PBEsol at r2SCAN's lattice predicts that a B_Si-Mg_Si pair in α-quartz SiO2 (charge -1, C1 symmetry, local vibrational mode: the 3rd highest of 4, in a phonon gap) (remark: its lab check passed, but had no case like this) has a harmonic wavenumber of 906 cm⁻¹.
ωB97M-V/SMD//B3LYP-D4 with no outer waters gives aqueous-phase [Cd(CH2N5)(H2O)5]+ (distorted octahedral, singlet, ligand bound by 1 ring N; ligand, in any protonation state: 5-aminotetrazolate) an IAO net charge q(Cd) of 1.58 e, an intrinsic atomic orbital charge on the 5-aminotetrazolate ligand of -0.79 e, an IAO group charge averaged over the water ligands of 0.04 e and a max q_IAO(H) of 0.434 e.
transition-state theory on optB88-vdW//r2SCAN+rVV10 gives the reaction [C5H9O2]* + Ru(EtCp)2 → EtCp* + [C5H9O2]Ru(EtCp)* (Ru(EtCp)2 = bis(ethylcyclopentadienyl)ruthenium) at a full inhibitor layer of pivalic acid (bound by tBuCOOH → C5H9O2* + ½ H2; 3.9 per nm²) on bare TiN(100) (1.78 nm² cell, gas at 10 Pa) (remark: not checked against measurements; from a constrained structure, not a true saddle; its electronic state is in doubt; the final products' energy is unknown; the reference layer relaxed to a lower form; with estimated vibrations) a log10 of the net turnover frequency in s⁻¹ at 150 °C, neglecting competing reactions of -114.6, a log10 of the net turnover frequency in s⁻¹ at 250 °C, neglecting competing reactions of -92.9 and a log10 of the net turnover frequency in s⁻¹ at 350 °C, neglecting competing reactions of -78.1.
scalar-relativistic r2SCAN predicts that an isolated pair of neutral Na and Ag atoms (lowest electronic state found, positive if the Ag end is positive) has a μ(R = 0.5 Å) of 0.45 D, a μ(R = 0.6 Å) of -0.22 D, a μ(R = 0.7 Å) of -0.83 D, a μ(R = 0.8 Å) of -0.68 D, a μ(R = 0.9 Å) of -0.48 D and a μ(R = 1 Å) of -1.68 D.
PBE0-D3(BJ)/SMD//B3LYP-D4 gives F⁻-induced Si–N bond scission in Si(NH2)F2-NHSiH3 (a cluster representing silicon nitride) in water (3 additional explicit water molecules, 1 M etchant, associative mechanism) (remark: this method missed its lab check) a ΔG of the reactant complex vs. separated reactants (25 °C) of 25.9 kJ mol⁻¹, an activation free energy from the separated reactants to the first transition state (Si–O bond formation) at 25 °C of 55.0 kJ mol⁻¹, a free energy of intermediate 1 (adduct) at 25 °C with respect to the separated reactants of 28.7 kJ mol⁻¹, a free energy at 25 °C of the second activated complex (2 hydrogen transfers) relative to the sum of the individual reactant free energies of 45.8 kJ mol⁻¹, a Gibbs free energy of the second intermediate (adduct) relative to the separated reactants at 25 °C of 19.2 kJ mol⁻¹ and a G_rel of the 3rd TS (2 H transfers, T = 25 °C, separated reactants as reference) of 15.2 kJ mol⁻¹.
r2SCAN-D4//ωB97X-D3(BJ) gives the gas-phase conversion of ZnCl2 to Zn(CH3O)Cl via protonolysis by CH3OH with release of HCl an enthalpy change of the reaction at 298 K of 89.9 kJ mol⁻¹.
rev-vdW-DF2 predicts that AlF* → Al* + F* on Mo(111) (remark: this method missed its lab check) has a reaction barrier measured from the adsorbed reactant of 0.38 eV and a transition-state energy referenced to the vapor-phase reactant of -2.70 eV.
transition-state theory on optB88-vdW//r2SCAN+rVV10 gives the reaction acetone → C3H5O* + H* (as an enolate) on amorphous Al2O3 with 7.2 OH per nm² (1.11 nm² cell, gas at 10 Pa) (remark: r2SCAN+rVV10 missed its lab check on sticking probabilities; a lower path may exist; includes a surface proton's move; one patch of a glass that a learned potential made; other bonds change too; the product can fall back, so it assumes a further step that takes 1 s; the slab has a lower form; with estimated vibrations) a log10 of the net turnover frequency in s⁻¹ at 150 °C, neglecting competing reactions of -8.4, a log10 of the net turnover frequency in s⁻¹ at 250 °C, neglecting competing reactions of -9.7, a log10 of the net turnover frequency in s⁻¹ at 350 °C, neglecting competing reactions of -10.6 and a log10 of the net turnover frequency in s⁻¹ at 450 °C, neglecting competing reactions of -11.3.
GGA-PBEsol predicts that Al3Sc (L12, Cu3Au structure type), Σ5 (210)[001] symmetric tilt GB, Ru on Sc site (A = 1.12 nm² per solute) (remark: not checked against measurements) has a Rice-Wang change in cleavage work per impurity atom (negative when embrittling), impurity at its minimum-energy site on either cleaved surface of -0.55 eV.
rev-vdW-DF2 on r2SCAN+rVV10 geometries gives one Al atom on a free-standing 1H-WSe2 sheet with an isolated W vacancy (remark: the same calculation in r2SCAN+rVV10 missed its lab check) a binding strength at the deepest site, measured from the isolated atom (positive if bound) of 6.09 eV and a most favourable site energy, adatom on the perfect sheet taken as zero of -5.20 eV.
PBE0-D3(BJ)/SMD//B3LYP-D4 predicts that the aqueous cleavage of the Si-O bond of Si(OH)2-O in the ring Si(OH)2O(Si(OH)2O) (a cluster model of strained SiO2) by water (associative reaction in pure water with 3 more waters included explicitly) (remark: this method missed its lab check; the change with temperature is unreliable) has a log₁₀(k_TST/s⁻¹) per bond (pure H₂O, 80 °C) of 9.9 and a log₁₀(k_TST/s⁻¹) per bond (pure H₂O, 160 °C) of 9.1.
detailed balance with unit sticking on r2SCAN+rVV10//rev-vdW-DF2 gives surface-bound SiCl4 on IrSi (011) in the b < a < c axis setting, Si-terminated (remark: the same calculation in rev-vdW-DF2 missed its lab check on binding energies) a desorption rate constant at 200 °C, log10(k/s⁻¹) of 10.7, a desorption rate constant at 300 °C, log10(k/s⁻¹) of 11.5 and a desorption rate constant at 400 °C, log10(k/s⁻¹) of 12.0.
r2SCAN with HSE06 band edges + a hydrogenic model with r2SCAN's band mass predicts that the Mg_i defect in rutile SnO2 (at the chemical-potential limit giving the lowest formation energy, Δμ(Mg) = -3.18 eV (elemental reference)) (remark: a lower state may be missing; not checked against measurements) has a defect formation energy ΔHD,q (q = +1, EF = EV) of -0.74 eV and a defect formation energy ΔHD,q (q = 0, EF = EV) of 2.09 eV.
r2SCAN + T-matrix and Boltzmann transport predicts that the Mn_Ga defect in GaN (zero charge, 4 unpaired e⁻, directional avg.) (remark: this method missed its lab check; leaves out scattering by the defect's spin or reorientation) has a concentration of defects at which the phonon thermal conductivity at 300 K falls by 10% of 9.4e+18 per cm³ and a concentration of defects at which the phonon thermal conductivity at 300 K falls by 50% of 1.1e+20 per cm³.
HSE06 (relaxed in HSE06) predicts that a substitutional nitrogen impurity (N_O) in an amorphous oxide of Ga and Zn in the atomic ratio 5:1 (on a threefold-coordinated O site with Ga neighbors at 1.83, 1.84 and 1.92 Å in the pristine host) (remark: a learned potential made the glass; not checked against measurements, and a related check on crystals missed; one site in one model) has a donor ionization energy (+1/0) of 2.01 eV, a transition level ε(0/-1) measured down from the CBM of 2.05 eV, a transition level ε(+1/-1) measured from the VBM of 1.39 eV, a transition level ε(+1/0) measured from the VBM of 1.41 eV and an acceptor ionization energy (0/-1) of 1.37 eV.
r2SCAN-D4//ωB97X-D3(BJ) gives the gas-phase dissociative electron attachment e⁻ + IrMeCl3 → IrMeCl2⁻ + Cl (remark: not checked against measurements) a thermochemical threshold at 0 K of 0.04 eV.